r²SCAN gives LaRh₂Si₂N (I4/mmm) (+1.5% biaxial strain in the (100) plane) a V/N of 16.1 Å3/atom.

SevenNet-l3i5 (machine-learned potential) predicts that Ta₂Ru₃C₂N₃ (P3m1) (remark: without LO-TO splitting) has a highest-frequency Γ mode without LO–TO splitting of 787 cm-1.

MACE-MPA-0 (machine-learned potential) predicts that Ti₄N₃ (Cmmm) (-0.75% uniaxial strain along [010]) (remark: without LO-TO splitting) has a highest-frequency Γ mode without LO–TO splitting of 601 cm-1.

r²SCAN predicts that ordered Rb₀.₂₅K₀.₂₅Na₀.₅Mg₀.₂₅Zn₀.₇₅P (Cm) (remark: doubtful) has a static dielectric constant of 14.1.

GGA-PBEsol gives Be₂AuGaSe₄ (I4̄2m) (remark: doubtful) a static dielectric constant of 11.6.

HSE predicts that Y₃OsZn₂ (P4/mmm) has a V/N of 22.0 Å3/atom.

Stillinger-Weber (force field) predicts that Cd3HgSeS2Te (Cm) has a polycrystalline transverse sound velocity of 2.156 km s⁻¹ and a Debye temperature Θ_D from the average sound velocity of 236.4 K.

OFR2 predicts that Hf₂VPt (P4/mmm) has a V/N of 17.3 Å3/atom.

SevenNet-l3i5 (machine-learned potential) predicts that Ta₂NiIrPt₂Zn₂ (C222) has a compression modulus of 210 GPa.

rVV10 gives ordered Hf₀.₅Zr₀.₅SnSe₂Te₂ (C2/m) a V/N of 29.2 Å3/atom.

DFT-LDA predicts that alpha-O (at 1.5 GPa) has a max. atomic spin moment m_s of 1.000 μ_B.

rev-vdW-DF2 predicts that ordered HfS₀.₅SeTe₀.₅ (P3m1) has an average DOS within approximately ±0.2 eV of the Fermi level of 0.215 states/eV per atom.

HSE gives Ba₂N₂Br (C2/c) an average DOS within approximately ±0.2 eV of the Fermi level of 0.155 states/eV per atom, a G_VRH of 19.45 GPa, a Young's modulus (Voigt–Reuss–Hill average) of 49.37 GPa, a Poisson's ratio (Voigt–Reuss–Hill average) of 0.269, a longitudinal wave velocity of the polycrystalline aggregate of 3.490 km s⁻¹ and a polycrystalline transverse sound velocity of 1.961 km s⁻¹.

rVV10 predicts that ordered HfS₀.₅Se₀.₅Te (P3m1) has a V/N of 27.6 Å3/atom.

AM05 gives TiHfNbC₃ (Imm2) an average DOS within approximately ±0.2 eV of the Fermi level of 0.279 states/eV per atom.

DFT-LDA gives CaPbSSe (R3m) a computed energy band gap of 1.35 eV.

r²SCAN predicts that Sn₂AuI₇ (P1̄) has a frequency of the highest optical mode at Γ in the computed cell of 185.5 cm-1.

vdW-DF3-opt1 predicts that CsBeAs (P6₃/mmc) has a softest optical mode frequency at q = 0 (negative if unstable) of 42.76 cm-1.

r²SCAN+SOC gives Ba₂Rh₂Al (R3̄m) an average DOS within approximately ±0.2 eV of the Fermi level of 0.655 states/eV per atom.

r²SCAN gives InGe (P4/mmm) a softest optical mode frequency at q = 0 (negative if unstable) of 53.15 cm-1.

r²SCAN predicts that In₃BN₂P₂ (P4̄m2) (+1.5% biaxial strain in the (001) plane, other dimensions held) (remark: without LO-TO splitting) has a highest-frequency Γ mode without LO–TO splitting of 628 cm-1.

GGA-PBEsol gives CaCd2ZnTe4 (R3m) a hole conductivity effective mass (directional harmonic mean) of 0.370 m_e.

GGA-PBEsol gives SnTiGe₂Te₂ (P4mm) (+2.4% uniaxial strain along [001], other dimensions held) an average DOS within approximately ±0.2 eV of the Fermi level of 0.457 states/eV per atom, an E_strained − E_unstrained of 3.875 meV atom⁻¹ and a σ_uniaxial (tensile > 0) of 2.212 GPa.

GGA-PBEsol gives KNaAl2Po3Te (C2) a hole conductivity effective mass (directional harmonic mean) of 0.443 m_e, a G_VRH of 11.98 GPa, a Young's modulus (Voigt–Reuss–Hill average) of 30.38 GPa, a frequency of the highest optical mode at Γ in the computed cell of 309.2 cm-1, a formation energy referenced to the Fmm2 phases of Na₂Al₂Po₃Te and K₂Al₂Po₃Te of 5.907 meV atom⁻¹ and a Poisson's ratio (Voigt–Reuss–Hill average) of 0.268.

GGA-PBEsol predicts that Pt4Cu (I4/mmm) has an elastic stiffness c33 of 306.1 GPa, an elastic stiffness c44 of 84.15 GPa, a Poisson's ratio (Voigt–Reuss–Hill average) of 0.381, a longitudinal wave velocity of the polycrystalline aggregate of 4.242 km s⁻¹, a polycrystalline transverse sound velocity of 1.863 km s⁻¹ and a Debye temperature Θ_D from the average sound velocity of 257.8 K.

r²SCAN predicts that Ag2ZnIn (Fmmm) has a V/N of 17.8 Å3/atom.

GGA-PBEsol predicts that Mo₂WRuCN (C2) has a V/N of 11.8 Å3/atom.

BEEF-vdW predicts that Cu₂HgSiSe₄ (I4̄2m) has a computed energy band gap of 0.00 eV.

r²SCAN+rVV10+SOC predicts that NbAuLi (Cmme) has a V/N of 16.6 Å3/atom.

r²SCAN gives InMnSn (P4/nmm) a V/N of 22.2 Å3/atom.

HSE predicts that RuNi (P3̄m1) (remark: doubtful: it includes the strain energy of another functional's geometry) has a ΔH_f of 0.23 eV per atom.

HSE gives ScCuSe₂ (P4̄2₁m) a ΔH_f of -1.32 eV per atom.